According to RPBE//rev-vdW-DF2, the reaction Si(CH3)(N(C(CH3)(NCH3))(CH3))* → SiN(C(CH3)(NCH3))(CH3)* + CH3* on Ni(111) (remark: not checked against measurements) has a Δ_rE for separately adsorbed species of 0.21 eV.
At the HSE06 level, Ge on Al's site next to Zn on Al's site in wurtzite AlN (space group P63mc) (charge +1, spin 1/2, about C1 symmetry, nucleus: Al with 4 N at 1.87 to 1.90 Å, 1.9 Å from the atom with the most spin, the higher in isotropic coupling's size of 2 such) shows a quadrupole coupling constant C_Q(²⁷Al) of 4.82 MHz, an EFG asymmetry parameter η of 0.53, a site spin magnetisation (Voronoi-cell integration) of -0.003 electrons, a local s-channel spin population (PAW-sphere projection) of -0.003 electrons, a PAW-sphere p spin population of the atom of -0.004 electrons and an atomic d spin population ρ_d (PAW sphere) of 0.003 electrons.
According to HSE06, N on Si's site with added H near the interface of nitrided SiO2 on Si(001) (4.2 angstroms inside the silicon from interface 1) (remark: one site in one model; not checked against measurements) has an energy change on passivation, with atoms exchanged with H₂ molecules and the Fermi level at the centre of the silicon band gap (negative if energy is released) of -0.92 eV.
At the rev-vdW-DF2 level, subsurface interstitial B under the Al-terminated γ-TiAl(110) surface (indices of the four-atom cell, 1.5 B atoms/nm², most stable site up to 2.15 Å deep) (remark: this method missed its lab check on pure metals) shows a ΔE_abs for BH₃(g) → B(abs) + 3/2 H₂(g) (negative if exothermic) of -1.07 eV and an energy difference ΔE with respect to B at the surface adsorption site of -0.70 eV.
At the B3LYP-D4/C-PCM level, the first intermediate in the aqueous cleavage of the Si-O bond of Si(OH)2-O in the ring Si(OH)2O(SiH2O)4 (a cluster model of SiO2) by H3PO4 with H3O⁺ (3 further explicit waters, etchant at 1 mol/L, its parts already together, associative path; at this point: adduct) shows an interatomic distance r(Si-O) for the bond to the departing group of 1.771 angstrom.
According to r2SCAN on HSE06 geometries, the beryllium-indium pair (Be_Ga–In_Ga) in β-gallium sesquioxide (space group C2/m, #12) (charge +1, spin 1, on the Ga site with 4 O at a mean 1.84 Å and the Ga site with 6 O at a mean 2.00 Å, about C1 symmetry, nucleus: Ga with 6 O at 1.91 to 2.11 Å, 4.19 Å from the atom with the most spin) (remark: the sign means little, as η is near 1) has a nuclear quadrupole coupling constant (NQCC) of gallium-69 of 13.8 MHz.
At the binary-encounter-Bethe (BEB) theory on G0W0 levels//ωB97X-D3(BJ) level, gaseous AsHPh (name: hydrido(phenyl)arsenic) (remark: this method missed its lab check) shows a total electron-impact ionization cross section at the peak of 18.6 Å².
According to r2SCAN, interstitial Ir in wurtzite GaN (space group P63mc) (charge -1) (remark: such values missed their lab check) has an initial-state E_B(defective) − E_B(pristine) for N 1s, averaged over 2 atoms 2.1 Å from the defect center of -1.19 eV, an initial-state N 1s BE shift vs. pristine bulk (one atom, 2.5 Å from defect center) of -0.54 eV, an initial-state N 1s BE shift vs. pristine bulk (one atom, 3.0 Å from defect center) of -0.56 eV, an initial-state N 1s ΔBE referenced to the defect-free host (1 atom, distance to defect center 3.3 Å, algebraic minimum over 2 nonequivalent sites at that distance) of -0.57 eV, a N 1s BE shift vs. defect-free bulk in the initial-state approximation (single atom 3.3 Å from the defect centre, higher-valued of 2 environments at this distance) of -0.18 eV and an initial-state N 1s BE shift vs. pristine bulk (one atom, 3.4 Å from defect center) of -0.56 eV.